At the r²SCAN level, 6H-perovskite Ba3GdO9Ru2 shows a density of 6.83 g cm⁻³, an E_compound − E_competing phases of -2 meV per atom and a cohesive energy of 5.71 eV/atom.
According to r²SCAN, orthorhombic As2K2Pt (#63) has a density of 5.00 g cm⁻³, an E_compound − E_competing phases of 7 meV per atom and a cohesive energy of 3.24 eV/atom.
According to r²SCAN, monoclinic AlBMn (#12) has a density of 4.93 g cm⁻³, an E_compound − E_competing phases of 143 meV per atom, a cohesive energy of 4.53 eV/atom and a density of states at the Fermi level of 0.05 per eV per atom.
At the r²SCAN level, tetragonal B2Mn5Si (#140) shows a density of 6.64 g cm⁻³, an E_compound − E_competing phases of 28 meV per atom, a cohesive energy of 4.50 eV/atom and a density of states at the Fermi level of 0.52 per eV per atom.
According to r²SCAN, trigonal Bi2LaMg2 (#164) has a density of 6.50 g cm⁻³, an E_compound − E_competing phases of 51 meV per atom, a cohesive energy of 3.03 eV/atom and a density of states at the Fermi level of 0.52 per eV per atom.
According to r²SCAN, MoSi2-type FeAl2 (I4/mmm) has a density of 4.81 g cm⁻³, an E_compound − E_competing phases of -21 meV per atom, a cohesive energy of 4.21 eV/atom and a density of states at the Fermi level of 0.01 per eV per atom.
According to r²SCAN, orthorhombic ordered Mg0.5Cd0.5 (#51) has a density of 5.44 g cm⁻³, an E_compound − E_competing phases of -19 meV per atom, a cohesive energy of 1.50 eV/atom and a density of states at the Fermi level of 0.27 per eV per atom.
According to r²SCAN+rVV10, trigonal BrGdLi (#164) has a density of 4.82 g cm⁻³, an E_compound − E_competing phases of 288 meV per atom, a cohesive energy of 3.33 eV/atom and a density of states at the Fermi level of 0.04 per eV per atom.
According to r²SCAN, tetragonal Br5Cs2P (#107) has a density of 3.67 g cm⁻³, an E_compound − E_competing phases of 18 meV per atom and a cohesive energy of 2.65 eV/atom.
At the r²SCAN+rVV10 level, monoclinic Na2S4O6·2H2O (#5) shows a density of 2.22 g cm⁻³, an E_compound − E_competing phases of 41 meV per atom and a cohesive energy of 3.91 eV/atom.
According to r²SCAN, hexagonal Ti3Zr4 (#176) has a density of 5.79 g cm⁻³, an E_compound − E_competing phases of 49 meV per atom, a cohesive energy of 5.21 eV/atom and a density of states at the Fermi level of 0.97 per eV per atom.
According to r²SCAN+rVV10, monoclinic Se8V5 (#12) has a density of 5.69 g cm⁻³, an E_compound − E_competing phases of -18 meV per atom, a cohesive energy of 4.55 eV/atom and a density of states at the Fermi level of 0.06 per eV per atom.
At the r²SCAN+rVV10 level, Al4CO4 (Cmc21) shows a density of 2.76 g cm⁻³, an E_compound − E_competing phases of 26 meV per atom and a cohesive energy of 6.31 eV/atom.
According to r²SCAN, cubic H6LiRuY (#216) has a density of 4.21 g cm⁻³, an E_compound − E_competing phases of -116 meV per atom and a cohesive energy of 3.51 eV/atom.
At the r²SCAN+rVV10 level, monoclinic Bi2F7Tl (#14) shows a density of 7.64 g cm⁻³, an E_compound − E_competing phases of 59 meV per atom and a cohesive energy of 3.83 eV/atom.
At the r²SCAN level, tetragonal As2CaFe2 (#139) shows a density of 5.39 g cm⁻³, an E_compound − E_competing phases of 7 meV per atom, a cohesive energy of 4.01 eV/atom and a density of states at the Fermi level of 0.11 per eV per atom.
At the r²SCAN+rVV10 level, C4H2O3Cl2 (P-1) shows a density of 1.98 g cm⁻³, an E_compound − E_competing phases of 232 meV per atom and a cohesive energy of 4.81 eV/atom.
At the r²SCAN level, monoclinic O6Sc5 (#12) shows a density of 4.19 g cm⁻³, an E_compound − E_competing phases of 82 meV per atom, a cohesive energy of 6.81 eV/atom and a density of states at the Fermi level of 0.36 per eV per atom.
At the r²SCAN level, orthorhombic NTiV (#31) shows a density of 5.59 g cm⁻³, an E_compound − E_competing phases of 84 meV per atom, a cohesive energy of 5.98 eV/atom and a density of states at the Fermi level of 0.39 per eV per atom.
According to optB86b-vdW, monoclinic Sb3Se4 (#12) has a density of 5.81 g cm⁻³, an E_compound − E_competing phases of 65 meV per atom and a density of states at the Fermi level of 0.28 per eV per atom.
At the r²SCAN level, Pu3Al (Pm-3m) shows a density of 12.58 g cm⁻³, an E_compound − E_competing phases of -125 meV per atom, a cohesive energy of 3.65 eV/atom and a density of states at the Fermi level of 0.66 per eV per atom. As measured, Pu3Al (SrPb3 type, P4/mmm) has a density of 13.45 g/cm³ (X-ray diffraction).
According to r²SCAN+U, monoclinic KCuPO4·H2O (#14) has a density of 3.00 g cm⁻³ and an E_compound − E_competing phases of -3 meV per atom.
At the r²SCAN level, orthorhombic BiTi3 (#63) (spin polarization neglected) shows a density of 7.91 g cm⁻³, a cohesive energy of 4.23 eV/atom and a density of states at the Fermi level of 1.134 per eV per atom.
At the r²SCAN+rVV10 level, orthorhombic CuGaSSe (#24) shows a density of 5.10 g cm⁻³, an E_compound − E_competing phases of 8 meV per atom and a cohesive energy of 3.86 eV/atom.
At the r²SCAN level, tetragonal BaFMgP (#129) shows a density of 3.96 g cm⁻³, an E_compound − E_competing phases of -30 meV per atom and a cohesive energy of 4.31 eV/atom.
At the r²SCAN level, tetragonal La2P4Pd3 (#115) shows a density of 7.01 g cm⁻³, an E_compound − E_competing phases of 10 meV per atom, a cohesive energy of 4.88 eV/atom and a density of states at the Fermi level of 0.34 per eV per atom.
At the r²SCAN+rVV10 level, cubic ordered AlSb0.25As0.75 (#215) shows a density of 3.89 g cm⁻³, an E_compound − E_competing phases of 30 meV per atom and a cohesive energy of 3.85 eV/atom.
At the r²SCAN+rVV10 level, La3PbBiBr2 (P3m1) (no spin) shows a density of 6.09 g cm⁻³ and a cohesive energy of 4.50 eV/atom.
According to r²SCAN, tetragonal IrLuPtSi2 (#129) has a density of 12.52 g cm⁻³, an E_compound − E_competing phases of -24 meV per atom, a cohesive energy of 6.42 eV/atom and a density of states at the Fermi level of 0.27 per eV per atom.
At the r²SCAN level, ZnCr2O4 (Fd-3m) shows a density of 5.39 g cm⁻³, an E_compound − E_competing phases of -58 meV per atom and a cohesive energy of 5.11 eV/atom. When it is measured, the density is 5290 kg/m³.
According to r²SCAN+U, rhombohedral F8Li2Mn3 (#166) has a density of 3.42 g cm⁻³ and an E_compound − E_competing phases of 69 meV per atom.
According to r²SCAN, orthorhombic Al4CaO8Sr (#44) has a density of 3.40 g cm⁻³, an E_compound − E_competing phases of 7 meV per atom and a cohesive energy of 6.24 eV/atom.